Computed values

At the LDA level, ordered Sc₀.₅In₀.₅N in C2/m (uniaxial [001] strain of +1.6%) shows a directional harmonic mean hole mass ⟨1/m_h*⟩⁻¹ of 0.519 m_e.
According to rev-vdW-DF2, GaB₅N₃P₃ in P3m1 (pressurized to 3 GPa) has a volume per atom of 9.6 Å³ per atom.